Calculated properties

When Hf4InC2 in Cmcm is calculated with r2SCAN, the resistivity times mean free path is 18.2 10⁻¹⁶ Ω m², the resistivity times mean free path, along the best axis is 11.4 10⁻¹⁶ Ω m², the resistivity times mean free path, along the worst axis is 26.5 10⁻¹⁶ Ω m² and the spin polarisation of the current, negative for the minority spin is 0.00 %.
When MgBeSi2P4 in I-4 is calculated with HSE06, the volume is 18.7 Å³/atom.